Q: What does r2SCAN meta-GGA give for a Ga atom (bonded to 4 O; 2.78 Å from the defect) at interstitial H (charge -1; as H on metal; nearest metals In at 1.9 Å, In at 1.9 Å, Ga at 2.8 Å, Ga at 2.8 Å and Zn at 3.2 Å) in amorphous InGaZnO4 (remark: such values missed their lab check; a learned potential made the glass; usually not the lowest form at this charge; includes a lasting rearrangement of the glass)?
A: The quadrupole coupling C_Q of ⁷¹Ga is -11.1 MHz and the field-gradient asymmetry η is 0.35.

Task: estimate the r2SCAN with semicore states result for a Ga atom (bonded to 5 O at 1.88 to 2.03 Å) in amorphous In-Ga oxide (In:Ga = 1:1) (defect-free, quenched sample 1) (remark: such values missed their lab check; a learned potential made the glass).
Answer: quadrupole coupling C_Q of ⁷¹Ga -10.2 MHz

Q: What does r2SCAN with semicore states give for a Ga atom (bonded to 5 O at 1.82 to 2.23 Å) in non-crystalline In–Ga–Zn oxide with [In]:[Ga]:[Zn] = 2:2:1 (melt-quench model no. 7, without defects) (remark: such values missed their lab check; a learned potential made the glass)?
A: The quadrupole coupling C_Q of ⁷¹Ga is -30.9 MHz.

Q: What does r2SCAN with semicore states give for a Ga atom (bonded to 4 O at 1.84 to 1.88 Å) (the lower in coupling of 2 such) in non-crystalline In–Ga–Zn oxide with [In]:[Ga]:[Zn] = 3:1:2 (melt-quench model no. 4, without defects) (remark: such values missed their lab check; a learned potential made the glass)?
A: The quadrupole coupling C_Q of ⁷¹Ga is -15.6 MHz.

Q: What does HSE06 on r2SCAN geometries give for a Ga atom (bonded to 4 O; 3.84 Å from the defect) at interstitial H (charge +1; as a hydroxyl; nearest metals Ga at 2.3 Å, Ga at 2.6 Å, Ga at 2.7 Å, Ga at 2.8 Å and Ga at 2.9 Å) in amorphous form of Ga₂O₃ (remark: such values missed their lab check; a learned potential made the glass; includes a lasting rearrangement of the glass)?
A: The quadrupole coupling C_Q of ⁷¹Ga is -21.9 MHz.

Q: What does HSE06 on r2SCAN geometries give for a Ga atom (bonded to 4 O; 3.31 Å from the defect) at an O vacancy holding one H (charge -1; as H on metal; the missing O was bonded to 3 Ga; nearest metals Ga at 1.9 Å, Ga at 1.9 Å, Ga at 2.3 Å, Zn at 3.2 Å and Ga at 3.3 Å) in amorphous Ga-Zn-O with Ga:Zn = 2:1 (remark: such values missed their lab check; a learned potential made the glass; metals trap two of the electrons, and in HSE06 such forms are almost never as stable as charge +1)?
A: The quadrupole coupling C_Q of ⁷¹Ga is -13.6 MHz.

Task: estimate the LAK on r2SCAN geometries result for a Ga atom (bonded to 4 O at 1.82 to 1.91 Å) in amorphous In-Ga-Zn oxide (In:Ga:Zn = 1:3:6) (defect-free, quenched sample 3) (remark: such values missed their lab check; a learned potential made the glass).
Answer: quadrupole coupling C_Q of ⁷¹Ga 14.4 MHz

Q: What does r2SCAN meta-GGA give for a Ga atom (bonded to 4 O; 2.72 Å from the defect) at interstitial H (charge +1; as a hydroxyl; nearest metals Ga at 2.6 Å, In at 2.6 Å, Ga at 2.7 Å, In at 2.8 Å and In at 3.0 Å) in non-crystalline In–Ga–Zn oxide with [In]:[Ga]:[Zn] = 2:3:1 (remark: such values missed their lab check; a learned potential made the glass)?
A: The quadrupole coupling C_Q of ⁷¹Ga is 15.8 MHz and the field-gradient asymmetry η is 0.75.

Task: estimate the r2SCAN meta-GGA result for a Ga atom (bonded to 4 O; 2.59 Å from the defect) at an O vacancy (charge 0; the missing O was bonded to 2 In and 1 Ga; nearest metals In at 2.0 Å, In at 2.4 Å, Ga at 2.6 Å, Zn at 3.1 Å and In at 3.8 Å) in amorphous In-Ga-Zn oxide (In:Ga:Zn = 1:1:2) (remark: such values missed their lab check; a learned potential made the glass).
Answer: quadrupole coupling C_Q of ⁷¹Ga 27.9 MHz and field-gradient asymmetry η 0.83

Task: estimate the LAK on r2SCAN geometries result for a Ga atom (bonded to 5 O; 2.78 Å from the defect) at an O vacancy holding two H (charge 0; as two H on metals; the missing O was bonded to 3 Ga; nearest metals Ga at 1.8 Å, Ga at 2.0 Å, Ga at 2.4 Å, Ga at 2.8 Å and Zn at 3.2 Å) in non-crystalline In–Ga–Zn oxide with [In]:[Ga]:[Zn] = 1:4:1 (remark: such values missed their lab check; a learned potential made the glass; the sign means little, as η is near 1).
Answer: quadrupole coupling C_Q of ⁷¹Ga 9.4 MHz

Task: estimate the r2SCAN meta-GGA result for a Ga atom (bonded to 3 O and 1 H; to 4 O without the defect; 1.71 Å from the defect) at an O vacancy holding one H (charge +1; as H on metal; the missing O was bonded to 3 Ga; nearest metals Ga at 1.7 Å, Ga at 1.9 Å, Ga at 2.0 Å, Zn at 3.5 Å and Zn at 3.5 Å) in non-crystalline In–Ga–Zn oxide with [In]:[Ga]:[Zn] = 1:3:2 (remark: such values missed their lab check; a learned potential made the glass).
Answer: quadrupole coupling C_Q of ⁷¹Ga 33.7 MHz and field-gradient asymmetry η 0.22

Q: What does HSE06 on r2SCAN geometries give for a Ga atom (bonded to 4 O; 3.11 Å from the defect) at interstitial H (charge -1; as H on metal; nearest metals Zn at 1.6 Å, Ga at 2.6 Å, Zn at 2.6 Å, Zn at 3.0 Å and Ga at 3.1 Å) in amorphous Ga-Zn-O with Ga:Zn = 1:1 (remark: such values missed their lab check; a learned potential made the glass; usually not the lowest form at this charge; the sign means little, as η is near 1)?
A: The quadrupole coupling C_Q of ⁷¹Ga is 20.3 MHz.